Computed values

Task: estimate the r2SCAN+rVV10 result for t-phase ZrO2 (P42/nmc) with 6.25% La (cation-site basis) and 1.56% compensating O vacancies (O-site basis) (Zr30La2O63 SQS supercell, one configuration, matched to the polar phase's (001) plane at 0% biaxial strain, own lowest-energy orientation).
Answer: mean bond length of La 2.420 Å